DFT results

SCAN gives a lanthanum atom occupying a strontium lattice site in cubic perovskite strontium titanate (25% La) (remark: doubtful: the moment doesn't fit the electron count, so bands are partly filled on this k-mesh) a calculated maximum gap around the Fermi energy of 2.538 eV and a calculated E_gap (HOMO-LUMO) of 0.000 eV. Experiment gives undoped SrTiO3 (Pm-3m) a band gap of 3.2 eV (bulk).